## hexagonal Y$_{2}$Zn$_{6}$Ge$_{3}$ (P$\bar{6}$2m), (10$\bar{1}$0) surface plane, 19.4 Å film
HSE06 results
density of states within about 0.2 eV of the Fermi level: 0.238 states/eV per atom